DFT results

MnCoKF₇ (No. 74) by r²SCAN+U → magnetic moment 0.60 Bohr magnetons per atom
PdEuSb (No. 62) by DFT (r2SCAN) → magnetic moment 0.00 Bohr magnetons per atom
Hg₂TeSe (No. 154) by r²SCAN+rVV10 → magnetic moment 0.00 Bohr magnetons per atom
Pt₂BaKP₂ (No. 4) by DFT (PBE) → magnetic moment 0.00 Bohr magnetons per atom
MnKHCl₂ (No. 123) by r²SCAN+U+rVV10 → magnetic moment 0.00 Bohr magnetons per atom
BeLi₃F₅ (No. 113) by DFT (r2SCAN) → magnetic moment 0.00 Bohr magnetons per atom
Ba2MnSbO6 (R-3m) by PBE+U → magnetic moment 0.00 Bohr magnetons per atom
ReNbO₄Cl₄ (No. 8) by HSE06+D3 → magnetic moment 0.00 Bohr magnetons per atom
CrBeF₆ (No. 5) by r²SCAN+U → magnetic moment 0.25 Bohr magnetons per atom
PbLiNa₂ (No. 194) by DFT (r2SCAN) → magnetic moment 0.00 Bohr magnetons per atom
In₂RbSbO₆ (No. 1) by DFT (r2SCAN) → magnetic moment 0.00 Bohr magnetons per atom
VCuSrS₃ (No. 63) by DFT (r2SCAN) (remark: the magnetic order is undecided) → magnetic moment 0.33 Bohr magnetons per atom